According to RPBE on rescaled r²SCAN geometries, N_i diffusion in palladium silicide (space group P-62m) (remark: not checked against measurements) has a migration energy for three-dimensional diffusion excluding zero-point energy of 1.62 eV and a ZPE-corrected 3D migration barrier (ZPE from r2SCAN) of 1.63 eV.
According to r²SCAN+rVV10 on rescaled r²SCAN geometries, N_i diffusion in hafnium (space group P6_3/mmc) (remark: the same calculation in r2SCAN missed its lab check on diffusivities) has a migration energy for three-dimensional diffusion excluding zero-point energy of 2.86 eV and a ZPE-corrected 3D migration barrier (ZPE from r2SCAN) of 2.85 eV.
According to RPBE on rescaled r²SCAN geometries, Br_i diffusion in rhodium (space group Fm-3m) (remark: not checked against measurements; the small cell strains the interstitial, raising its energy; the small cell strains the saddle, raising its energy) has a migration energy for three-dimensional diffusion excluding zero-point energy of 1.22 eV and a ZPE-corrected 3D migration barrier (ZPE from r2SCAN) of 1.21 eV.
According to r²SCAN+rVV10 on rescaled r²SCAN geometries, H_i diffusion in iridium oxide (space group P4_2/mnm) (remark: not checked against measurements) has a migration energy for three-dimensional diffusion excluding zero-point energy of 1.79 eV and a ZPE-corrected 3D migration barrier (ZPE from r2SCAN) of 1.71 eV.
According to RPBE on rescaled r²SCAN geometries, F_i diffusion in tungsten (space group Pm-3n) (remark: not checked against measurements) has a migration energy for three-dimensional diffusion excluding zero-point energy of 0.50 eV and a ZPE-corrected 3D migration barrier (ZPE from r2SCAN) of 0.50 eV.
According to RPBE on rescaled r²SCAN geometries, B_i diffusion in ruthenium (space group P6_3/mmc) (remark: the same calculation in r2SCAN missed its lab check on diffusivities) has a migration energy for three-dimensional diffusion excluding zero-point energy of 1.90 eV and a ZPE-corrected 3D migration barrier (ZPE from r2SCAN) of 1.86 eV.
At the PBEsol on rescaled r²SCAN geometries level, B_i diffusion in rhodium silicide (space group Pnma) (remark: not checked against measurements) shows a migration energy for three-dimensional diffusion excluding zero-point energy of 1.63 eV and a ZPE-corrected 3D migration barrier (ZPE from r2SCAN) of 1.59 eV.
At the r2SCAN meta-GGA level, H_i diffusion in dimolybdenum carbide (space group Pbcn) (remark: not checked against measurements) shows a migration energy for three-dimensional diffusion excluding zero-point energy of 1.05 eV and an activation barrier for 3D migration including zero-point vibrational energy of 1.12 eV.
According to r²SCAN+rVV10 on rescaled r²SCAN geometries, H_i diffusion in copper dialuminide (space group I4/mcm) (remark: not checked against measurements; in at least one functional the barrier is too small to resolve) has a migration energy for three-dimensional diffusion excluding zero-point energy of 0.56 eV and a ZPE-corrected 3D migration barrier (ZPE from r2SCAN) of 0.48 eV.
According to PBEsol on rescaled r²SCAN geometries, B_i diffusion in nickel monosilicide (space group Pnma) (remark: not checked against measurements; a lower path may have been missed) has a migration energy for three-dimensional diffusion excluding zero-point energy of 1.62 eV and a ZPE-corrected 3D migration barrier (ZPE from r2SCAN) of 1.63 eV.
According to RPBE on rescaled r²SCAN geometries, O_i diffusion in ditantalum nitride (space group P-31m) (remark: not checked against measurements) has a migration energy for three-dimensional diffusion excluding zero-point energy of 1.80 eV and a ZPE-corrected 3D migration barrier (ZPE from r2SCAN) of 1.81 eV.
At the r2SCAN meta-GGA level, B migration by the interstitial mechanism in Al (space group Fm-3m) (remark: this method missed its lab check on diffusivities) shows a migration energy for three-dimensional diffusion excluding zero-point energy of 1.05 eV and an activation barrier for 3D migration including zero-point vibrational energy of 1.02 eV.
At the r2SCAN meta-GGA level, O_i diffusion in titanium monosilicide (space group Pnma) (remark: not checked against measurements) shows a migration energy for three-dimensional diffusion excluding zero-point energy of 1.32 eV and an activation barrier for 3D migration including zero-point vibrational energy of 1.30 eV.
At the r2SCAN meta-GGA level, O_i diffusion in ScAl (space group Pm-3m) (remark: not checked against measurements) shows a migration energy for three-dimensional diffusion excluding zero-point energy of 2.31 eV and an activation barrier for 3D migration including zero-point vibrational energy of 2.30 eV.
At the PBEsol on rescaled r²SCAN geometries level, F_i diffusion in titanium (space group P6_3/mmc) (remark: not checked against measurements) shows a migration energy for three-dimensional diffusion excluding zero-point energy of 1.40 eV and a ZPE-corrected 3D migration barrier (ZPE from r2SCAN) of 1.39 eV.